{"compound": "PdPtTe", "space_group": "P4/nmm", "method": "r2SCAN+rVV10", "calculated density [g/cm³]": 12.68, "decomposition energy ΔEd (compound minus competing phases) [meV per atom]": 205, "cohesive energy [eV/atom]": 4.41, "density of states at the Fermi energy [per eV per atom]": 0.67}
{"compound": "K4SnSe4", "space_group": "Pnma", "method": "r2SCAN+rVV10", "calculated density [g/cm³]": 3.21, "decomposition energy ΔEd (compound minus competing phases) [meV per atom]": -34, "cohesive energy [eV/atom]": 3.20, "expt.": "K4SnSe4 (orthorhombic): density = 3.13 g/cm³ (single crystal, calculated from X-ray cell)"}
{"compound": "ordered Hf0.25Zr0.75C", "space_group": "Pm-3m", "method": "r2SCAN meta-GGA", "calculated density [g/cm³]": 8.03, "decomposition energy ΔEd (compound minus competing phases) [meV per atom]": 4, "cohesive energy [eV/atom]": 7.76, "density of states at the Fermi energy [per eV per atom]": 0.12}
{"compound": "Tl2Mn3S6", "space_group": "C2/m", "method": "r2SCAN meta-GGA", "calculated density [g/cm³]": 5.30, "decomposition energy ΔEd (compound minus competing phases) [meV per atom]": 4, "cohesive energy [eV/atom]": 3.62, "density of states at the Fermi energy [per eV per atom]": 0.38}
{"compound": "Y2Ir3Si", "space_group": "R-3m", "method": "r2SCAN meta-GGA", "calculated density [g/cm³]": 12.49, "decomposition energy ΔEd (compound minus competing phases) [meV per atom]": 22, "cohesive energy [eV/atom]": 6.72, "density of states at the Fermi energy [per eV per atom]": 0.56}
{"compound": "Ca2MoO4", "space_group": "Pbca", "method": "r2SCAN+U", "calculated density [g/cm³]": 4.31, "decomposition energy ΔEd (compound minus competing phases) [meV per atom]": 22}
{"compound": "BaHgS2", "space_group": "Pmc2_1", "method": "r2SCAN meta-GGA", "calculated density [g/cm³]": 5.87, "decomposition energy ΔEd (compound minus competing phases) [meV per atom]": -31, "cohesive energy [eV/atom]": 3.49, "expt.": "density = 5.92 g/cm³ (measured density)"}
{"compound": "delafossite CuInO2", "method": "r2SCAN meta-GGA", "calculated density [g/cm³]": 6.39, "decomposition energy ΔEd (compound minus competing phases) [meV per atom]": 21, "cohesive energy [eV/atom]": 4.32}
{"compound": "Ba2BiH", "space_group": "P4/nmm", "method": "r2SCAN meta-GGA", "calculated density [g/cm³]": 6.03, "decomposition energy ΔEd (compound minus competing phases) [meV per atom]": -40, "cohesive energy [eV/atom]": 3.20}
{"compound": "LaSc4Cu5", "space_group": "P4/mmm", "method": "r2SCAN meta-GGA", "calculated density [g/cm³]": 5.83, "decomposition energy ΔEd (compound minus competing phases) [meV per atom]": 23, "cohesive energy [eV/atom]": 4.18, "density of states at the Fermi energy [per eV per atom]": 0.64}
{"compound": "Sr2ZrO4", "space_group": "P4_2/ncm", "method": "r2SCAN meta-GGA", "calculated density [g/cm³]": 5.08, "decomposition energy ΔEd (compound minus competing phases) [meV per atom]": 14, "cohesive energy [eV/atom]": 6.35}
{"compound": "Bi10Te3", "space_group": "R-3m", "method": "r2SCAN+D4", "calculated density [g/cm³]": 8.84, "decomposition energy ΔEd (compound minus competing phases) [meV per atom]": 6, "density of states at the Fermi energy [per eV per atom]": 0.06}
{"compound": "Y12Fe5C15", "space_group": "P-62m", "method": "r2SCAN meta-GGA", "calculated density [g/cm³]": 5.29, "decomposition energy ΔEd (compound minus competing phases) [meV per atom]": -6, "cohesive energy [eV/atom]": 6.25, "density of states at the Fermi energy [per eV per atom]": 0.27}
{"compound": "Sr2NbN3", "space_group": "C2/c", "method": "r2SCAN+rVV10", "calculated density [g/cm³]": 4.91, "decomposition energy ΔEd (compound minus competing phases) [meV per atom]": -189, "cohesive energy [eV/atom]": 5.52}
{"compound": "Ge2Se3", "space_group": "P-31m", "method": "vdW-DF-cx", "calculated density [g/cm³]": 4.70, "decomposition energy ΔEd (compound minus competing phases) [meV per atom]": 40}
{"compound": "Mg2HgTe3", "space_group": "Imm2", "method": "r2SCAN+rVV10", "calculated density [g/cm³]": 5.17, "decomposition energy ΔEd (compound minus competing phases) [meV per atom]": 12, "cohesive energy [eV/atom]": 2.71}
{"compound": "Ba2Sr3Nb10O30", "space_group": "P1", "method": "r2SCAN meta-GGA", "calculated density [g/cm³]": 5.14, "decomposition energy ΔEd (compound minus competing phases) [meV per atom]": 32, "cohesive energy [eV/atom]": 6.63}
{"compound": "Hf2CuGa3", "space_group": "P3m1", "method": "r2SCAN meta-GGA", "calculated density [g/cm³]": 10.64, "decomposition energy ΔEd (compound minus competing phases) [meV per atom]": 36, "cohesive energy [eV/atom]": 4.64, "density of states at the Fermi energy [per eV per atom]": 0.29}
{"compound": "CsZnBi", "space_group": "P4/nmm", "method": "r2SCAN+rVV10", "calculated density [g/cm³]": 6.51, "decomposition energy ΔEd (compound minus competing phases) [meV per atom]": 30, "cohesive energy [eV/atom]": 2.02, "density of states at the Fermi energy [per eV per atom]": 0.15}
{"compound": "Sm-type Y", "space_group": "R-3m", "method": "rev-vdW-DF2", "calculated density [g/cm³]": 4.68, "decomposition energy ΔEd (compound minus competing phases) [meV per atom]": 0, "density of states at the Fermi energy [per eV per atom]": 1.49, "expt.": "Y (P63/mmc): density = 4.48 g/cm³"}
{"compound": "AcH2", "space_group": "Fm-3m", "method": "r2SCAN meta-GGA", "calculated density [g/cm³]": 7.34, "decomposition energy ΔEd (compound minus competing phases) [meV per atom]": -12, "cohesive energy [eV/atom]": 3.42, "density of states at the Fermi energy [per eV per atom]": 0.29, "expt.": "density = 8.35 g/cm³ (fcc)"}
{"compound": "Li6TlPb3", "space_group": "P2_1/m", "method": "r2SCAN meta-GGA", "calculated density [g/cm³]": 6.93, "decomposition energy ΔEd (compound minus competing phases) [meV per atom]": 14, "cohesive energy [eV/atom]": 2.32, "density of states at the Fermi energy [per eV per atom]": 0.24}
{"compound": "YZr4N4", "space_group": "C2/m", "method": "r2SCAN meta-GGA", "calculated density [g/cm³]": 6.72, "decomposition energy ΔEd (compound minus competing phases) [meV per atom]": 38, "cohesive energy [eV/atom]": 6.85, "density of states at the Fermi energy [per eV per atom]": 0.44}
{"compound": "ordered Sn0.5Ge0.5Se", "space_group": "R3m", "method": "vdW-DF-cx", "calculated density [g/cm³]": 5.97, "decomposition energy ΔEd (compound minus competing phases) [meV per atom]": 15}
{"compound": "CdIn2GeN4", "space_group": "I-42m", "method": "r2SCAN+rVV10", "calculated density [g/cm³]": 6.88, "decomposition energy ΔEd (compound minus competing phases) [meV per atom]": 12, "cohesive energy [eV/atom]": 3.88}
{"compound": "Ni7Al", "space_group": "I4/mmm", "method": "r2SCAN meta-GGA", "calculated density [g/cm³]": 8.46, "decomposition energy ΔEd (compound minus competing phases) [meV per atom]": 16, "cohesive energy [eV/atom]": 4.72, "density of states at the Fermi energy [per eV per atom]": 0.97}
{"compound": "Pb2Bi2O2S3", "space_group": "C2/m", "method": "r2SCAN+rVV10", "calculated density [g/cm³]": 7.92, "decomposition energy ΔEd (compound minus competing phases) [meV per atom]": 29, "cohesive energy [eV/atom]": 3.80}
{"compound": "Zr3Bi", "space_group": "I-4", "method": "r2SCAN meta-GGA", "calculated density [g/cm³]": 8.29, "decomposition energy ΔEd (compound minus competing phases) [meV per atom]": -11, "cohesive energy [eV/atom]": 5.15, "density of states at the Fermi energy [per eV per atom]": 0.59}
{"compound": "ScAsTe", "space_group": "Pnma", "method": "r2SCAN+rVV10", "calculated density [g/cm³]": 6.17, "decomposition energy ΔEd (compound minus competing phases) [meV per atom]": 22, "cohesive energy [eV/atom]": 4.40}
{"compound": "SmIO5", "space_group": "C2/c", "method": "r2SCAN+rVV10", "calculated density [g/cm³]": 5.96, "decomposition energy ΔEd (compound minus competing phases) [meV per atom]": 66}
{"compound": "Y5W2O12", "space_group": "C2/m", "method": "r2SCAN+U", "calculated density [g/cm³]": 6.63, "decomposition energy ΔEd (compound minus competing phases) [meV per atom]": 26}
{"compound": "ErAgTe2", "space_group": "P3m1", "method": "r2SCAN+rVV10", "calculated density [g/cm³]": 7.16, "decomposition energy ΔEd (compound minus competing phases) [meV per atom]": 35, "expt.": "density = 7.8 g/cm³ (trigonal, CuScS2 type, single crystal, X-ray)"}